Computed values

Within r2SCAN, Hg4Se3S (space group P-43m) (remark: doubtful: it includes the strain energy of another functional's geometry) is found to have a mixing energy relative to HgS and HgSe in the F$\bar{4}$3m structure of 3.467 meV per atom.

Hg$_2$SeS (space group P$\bar{4}$m2, tetragonal) was studied in PET-OMAD-S (machine-learned potential), where its mixing energy relative to HgS and HgSe in the F$\bar{4}$3m structure equals 4.548 meV per atom.